crystal; system; theory; remark; result
gaseous InMe2(NEtMe); name: (ethylmethylamido)dimethylindium; ωB97X-D3(BJ); -; ZPE 4.943 eV
gaseous WCl(NH2)⁺; quartet, cation of: amidochlorotungsten; ωB97X-D3(BJ); -; "ZPE 0.721 eV; minimum harmonic frequency ω_min 123 cm⁻¹; highest harmonic frequency 3578 cm⁻¹"
gaseous Ir(MeCp)⁻; quartet, anion of: (methylcyclopentadienyl)iridium; ωB97X-D3(BJ); -; ZPE 2.992 eV
gaseous AlH2⁺; singlet, cation of: aluminium dihydride; ωB97X-D3(BJ); -; ZPE 0.331 eV
gaseous GeH2Me2; name: dimethylgermane; ωB97X-D3(BJ); -; ZPE 2.434 eV
gaseous Rh(EtCp)⁻; quartet, anion of: (ethylcyclopentadienyl)rhodium; ωB97X-D3(BJ); -; ZPE 3.781 eV
gaseous SiHClI⁻; singlet, anion of: chloroiodosilyl radical; ωB97X-D3(BJ); -; ZPE 0.265 eV
gaseous Ni(iPr-amd)⁺; triplet, cation of: (N,N'-diisopropylacetamidinato)nickel; ωB97X-D3(BJ); -; ZPE 6.673 eV
gaseous InCl2(OMe)⁻; doublet, anion of: dichloro(methoxo)indium; ωB97X-D3(BJ); -; "ZPE 1.157 eV; minimum harmonic frequency ω_min 42 cm⁻¹; highest harmonic frequency 3004 cm⁻¹"
gaseous HfCl(OEt)⁺; doublet, cation of: chloro(ethoxo)hafnium; ωB97X-D3(BJ); -; ZPE 1.960 eV
gaseous Ti(C5Me5)(OMe)3⁺; doublet, cation of: trimethoxo(pentamethylcyclopentadienyl)titanium; ωB97X-D3(BJ); -; ZPE 9.478 eV
gaseous BMe3(AsH3); name: (arsine)trimethylboron; ωB97X-D3(BJ); -; ZPE 3.737 eV
gaseous Hf(MeCp)2Me(OMe)⁺; doublet, cation of: methoxo(methyl)bis(methylcyclopentadienyl)hafnium; ωB97X-D3(BJ); -; ZPE 8.202 eV
gaseous GaMe2(NHtBu); name: (tert-butylamido)dimethylgallium; ωB97X-D3(BJ); -; ZPE 5.747 eV
gaseous InMe(NMe2)⁺; singlet, cation of: (dimethylamido)(methyl)indium; ωB97X-D3(BJ); -; ZPE 3.227 eV
gaseous Mg(NEt2)(OH); name: (diethylamido)(hydroxo)magnesium; ωB97X-D3(BJ); -; ZPE 4.093 eV
gaseous AlMe(OMe); name: methoxo(methyl)aluminium; ωB97X-D3(BJ); -; ZPE 2.102 eV
gaseous SiMe(OH); name: hydroxo(methyl)silicon; ωB97X-D3(BJ); -; "ZPE 1.367 eV; minimum harmonic frequency ω_min 60 cm⁻¹; highest harmonic frequency 3898 cm⁻¹"
gaseous Ti(OiPr); name: isopropoxotitanium; ωB97X-D3(BJ); a ground state's spin is unsure; ZPE 2.664 eV
gaseous Ti(OEt)⁺; triplet, cation of: ethoxotitanium; ωB97X-D3(BJ); -; ZPE 1.917 eV
gaseous MoO⁻; quartet, anion of: molybdenum monoxide; ωB97X-D3(BJ); a ground state's spin is unsure; "ZPE 0.059 eV; harmonic wavenumber (ωe) 958 cm⁻¹"
gaseous GaCl3(OMe2)⁺; doublet, cation of: trichloro(dimethyl ether)gallium; ωB97X-D3(BJ); -; ZPE 2.356 eV
gaseous Rh(allyl)(CO)3⁻; doublet, rearranged, anion of: (allyl)tricarbonylrhodium; ωB97X-D3(BJ); -; ZPE 2.492 eV
gaseous ZnF; name: zinc monofluoride; ωB97X-D3(BJ); -; "ZPE 0.037 eV; harmonic wavenumber (ωe) 600 cm⁻¹"